Simulation summary

r²SCAN gives TaSnO3 (C2, #5) a free path beyond which half of the heat is carried at 300 K by the Boltzmann equation in r2SCAN of 17.6 nm, a share of the heat-carrying phonons' scattering that is by four-phonon collisions at 300 K by the Boltzmann equation in r2SCAN of 14.0 % and a rise in the lattice thermal conductivity in r2SCAN at 300 K with one isotope of each element of 0.51 %.

r²SCAN gives Y2SiTe (R-3m, #166) a free path beyond which half of the heat is carried at 300 K by the Boltzmann equation in r2SCAN of 42.7 nm, a share of the heat-carrying phonons' scattering that is by four-phonon collisions at 300 K by the Boltzmann equation in r2SCAN of 13.5 % and a share of the lattice thermal conductivity in r2SCAN at 300 K that is left in grains of 50 nm of 53.2 %.

r²SCAN+rVV10 gives PbIn5Sb3Te (P1, #1) a free path beyond which half of the heat is carried at 300 K by the Boltzmann equation in r2SCAN of 160.0 nm and a share of the heat-carrying phonons' scattering that is by four-phonon collisions at 300 K by the Boltzmann equation in r2SCAN of 19.4 %.

r²SCAN predicts that IrY6O12 (R-3, #148) has a free path beyond which half of the heat is carried at 300 K by the Boltzmann equation in r2SCAN of 45.8 nm, a share of the heat-carrying phonons' scattering that is by four-phonon collisions at 300 K by the Boltzmann equation in r2SCAN of 7.9 % and a share of the lattice thermal conductivity in r2SCAN at 300 K that is left in grains of 50 nm of 55.1 %.

r²SCAN gives MnMgAg2O4 (P2/m, #10) a free path beyond which half of the heat is carried at 300 K by the Boltzmann equation in r2SCAN of 44.1 nm and a share of the heat-carrying phonons' scattering that is by four-phonon collisions at 300 K by the Boltzmann equation in r2SCAN of 18.3 %.

r²SCAN+rVV10 predicts that Bi2Se2S (Pnma) has a free path beyond which half of the heat is carried at 300 K by the Boltzmann equation in r2SCAN of 13.3 nm, a mean lattice thermal conductivity with one isotope of each element at 300 K by the Boltzmann equation in r2SCAN of 0.99 W/(m K), a share of the heat-carrying phonons' scattering that is by four-phonon collisions at 300 K by the Boltzmann equation in r2SCAN of 8.6 % and a lattice thermal conductivity in its best direction at 300 K by the Boltzmann equation in r2SCAN of 1.61 W/(m K).

r²SCAN gives Ag2Sr3O5 (Immm, #71) a free path beyond which half of the heat is carried at 300 K by the Boltzmann equation in r2SCAN of 11.0 nm and a share of the heat-carrying phonons' scattering that is by four-phonon collisions at 300 K by the Boltzmann equation in r2SCAN of 9.6 %.

r²SCAN+rVV10 predicts that Bi4Te (P-3m1, #164) has a free path beyond which half of the heat is carried at 300 K by the Boltzmann equation in r2SCAN of 18.1 nm and a share of the heat-carrying phonons' scattering that is by four-phonon collisions at 300 K by the Boltzmann equation in r2SCAN of 22.1 %.

r²SCAN+rVV10 predicts that In2CuAsSe2 (I-4m2, #119) has a free path beyond which half of the heat is carried at 300 K by the Boltzmann equation in r2SCAN of 190.4 nm, a share of the heat-carrying phonons' scattering that is by four-phonon collisions at 300 K by the Boltzmann equation in r2SCAN of 20.8 % and a rise in the lattice thermal conductivity in r2SCAN with dispersion forces at 300 K with one isotope of each element of 0.45 %.

r²SCAN predicts that Bi2NiO6 (P42/mnm) has a free path beyond which half of the heat is carried at 300 K by the Boltzmann equation in r2SCAN of 52.2 nm and a share of the heat-carrying phonons' scattering that is by four-phonon collisions at 300 K by the Boltzmann equation in r2SCAN of 6.6 %.

r²SCAN+rVV10 gives iron thioaluminate (P-3m1, #164) a free path beyond which half of the heat is carried at 300 K by the Boltzmann equation in r2SCAN of 34.4 nm and a share of the heat-carrying phonons' scattering that is by four-phonon collisions at 300 K by the Boltzmann equation in r2SCAN of 7.6 %.

r²SCAN predicts that Al2Y4O (I4/mmm, #139) has a free path beyond which half of the heat is carried at 300 K by the Boltzmann equation in r2SCAN of 43.3 nm and a share of the heat-carrying phonons' scattering that is by four-phonon collisions at 300 K by the Boltzmann equation in r2SCAN of 18.1 %.

r²SCAN predicts that RuY3O7 (C2221, #20) has a free path beyond which half of the heat is carried at 300 K by the Boltzmann equation in r2SCAN of 23.2 nm and a share of the heat-carrying phonons' scattering that is by four-phonon collisions at 300 K by the Boltzmann equation in r2SCAN of 21.0 %.

r²SCAN+rVV10 gives La4Te7 (P-42m, #111) a free path beyond which half of the heat is carried at 300 K by the Boltzmann equation in r2SCAN of 17.8 nm and a share of the heat-carrying phonons' scattering that is by four-phonon collisions at 300 K by the Boltzmann equation in r2SCAN of 7.9 %.

r²SCAN predicts that TlAgO2 (R-3m) has a free path beyond which half of the heat is carried at 300 K by the Boltzmann equation in r2SCAN of 17.5 nm and a share of the heat-carrying phonons' scattering that is by four-phonon collisions at 300 K by the Boltzmann equation in r2SCAN of 25.7 %.

r²SCAN predicts that CuSbS (Pnma) has a free path beyond which half of the heat is carried at 300 K by the Boltzmann equation in r2SCAN of 62.6 nm and a share of the heat-carrying phonons' scattering that is by four-phonon collisions at 300 K by the Boltzmann equation in r2SCAN of 15.9 %.

r²SCAN+rVV10 gives germanium disulfide (R-3m, #166) a free path beyond which half of the heat is carried at 300 K by the Boltzmann equation in r2SCAN of 34.4 nm, a mean lattice thermal conductivity with one isotope of each element at 300 K by the Boltzmann equation in r2SCAN of 8.44 W/(m K), a share of the heat-carrying phonons' scattering that is by four-phonon collisions at 300 K by the Boltzmann equation in r2SCAN of 4.2 % and a rise in the lattice thermal conductivity in r2SCAN with dispersion forces at 300 K with one isotope of each element of 1.7 %.

r²SCAN predicts that Os4CeB4 (P42/n, #86) has a free path beyond which half of the heat is carried at 300 K by the Boltzmann equation in r2SCAN of 67.7 nm and a share of the heat-carrying phonons' scattering that is by four-phonon collisions at 300 K by the Boltzmann equation in r2SCAN of 3.9 %.

r²SCAN+rVV10 predicts that NbSe4 (P-1, #2) has a free path beyond which half of the heat is carried at 300 K by the Boltzmann equation in r2SCAN of 47.8 nm and a share of the heat-carrying phonons' scattering that is by four-phonon collisions at 300 K by the Boltzmann equation in r2SCAN of 9.2 %.

r²SCAN predicts that Fe2ZnCu6Pb3S12 (I-4, #82) has a free path beyond which half of the heat is carried at 300 K by the Boltzmann equation in r2SCAN of 56.5 nm and a share of the heat-carrying phonons' scattering that is by four-phonon collisions at 300 K by the Boltzmann equation in r2SCAN of 10.8 %.

r²SCAN gives Au3Lu3Sb4 (I-43d, #220) a free path beyond which half of the heat is carried at 300 K by the Boltzmann equation in r2SCAN of 36.0 nm and a share of the heat-carrying phonons' scattering that is by four-phonon collisions at 300 K by the Boltzmann equation in r2SCAN of 6.0 %.

r²SCAN+rVV10 predicts that 1T-palladium ditelluride has a free path beyond which half of the heat is carried at 300 K by the Boltzmann equation in r2SCAN of 22.4 nm and a share of the heat-carrying phonons' scattering that is by four-phonon collisions at 300 K by the Boltzmann equation in r2SCAN of 12.3 %.

r²SCAN predicts that chromium antimonate (I41md, #109) has a free path beyond which half of the heat is carried at 300 K by the Boltzmann equation in r2SCAN of 130.7 nm and a share of the heat-carrying phonons' scattering that is by four-phonon collisions at 300 K by the Boltzmann equation in r2SCAN of 2.3 %.

r²SCAN+rVV10 predicts that InRb2Ge4As7 (Cm, #8) has a free path beyond which half of the heat is carried at 300 K by the Boltzmann equation in r2SCAN of 14.5 nm and a share of the heat-carrying phonons' scattering that is by four-phonon collisions at 300 K by the Boltzmann equation in r2SCAN of 12.0 %.

r²SCAN gives CrLaSe3 (Pnma, #62) a free path beyond which half of the heat is carried at 300 K by the Boltzmann equation in r2SCAN of 19.9 nm and a share of the heat-carrying phonons' scattering that is by four-phonon collisions at 300 K by the Boltzmann equation in r2SCAN of 7.0 %.

r²SCAN gives In2SrAs2 (P63/mmc, #194) a free path beyond which half of the heat is carried at 300 K by the Boltzmann equation in r2SCAN of 34.0 nm, a share of the heat-carrying phonons' scattering that is by four-phonon collisions at 300 K by the Boltzmann equation in r2SCAN of 7.3 % and a rise in the lattice thermal conductivity in r2SCAN at 300 K with one isotope of each element of 0.27 %.

r²SCAN gives iron cobaltite (Imma, #74) a free path beyond which half of the heat is carried at 300 K by the Boltzmann equation in r2SCAN of 151.3 nm and a share of the heat-carrying phonons' scattering that is by four-phonon collisions at 300 K by the Boltzmann equation in r2SCAN of 4.8 %.

r²SCAN predicts that Sc2SiSe (Cmcm, #63) has a free path beyond which half of the heat is carried at 300 K by the Boltzmann equation in r2SCAN of 29.0 nm and a share of the heat-carrying phonons' scattering that is by four-phonon collisions at 300 K by the Boltzmann equation in r2SCAN of 8.9 %.

r²SCAN predicts that Ba2CrTaO6 (P63/mmc) has a free path beyond which half of the heat is carried at 300 K by the Boltzmann equation in r2SCAN of 56.9 nm and a share of the heat-carrying phonons' scattering that is by four-phonon collisions at 300 K by the Boltzmann equation in r2SCAN of 4.9 %.

r²SCAN+rVV10 gives cubic perovskite URbO3 a free path beyond which half of the heat is carried at 300 K by the Boltzmann equation in r2SCAN of 15.7 nm and a share of the heat-carrying phonons' scattering that is by four-phonon collisions at 300 K by the Boltzmann equation in r2SCAN of 9.0 %.

r²SCAN gives GaY2P (Cmcm, #63) a free path beyond which half of the heat is carried at 300 K by the Boltzmann equation in r2SCAN of 34.1 nm and a share of the heat-carrying phonons' scattering that is by four-phonon collisions at 300 K by the Boltzmann equation in r2SCAN of 7.8 %.

r²SCAN gives rhombohedral ULu6O12 a free path beyond which half of the heat is carried at 300 K by the Boltzmann equation in r2SCAN of 51.0 nm and a share of the heat-carrying phonons' scattering that is by four-phonon collisions at 300 K by the Boltzmann equation in r2SCAN of 21.6 %.